Computed values

* tetragonal SiS2(111): r²SCAN surface energy 0.70 J/m2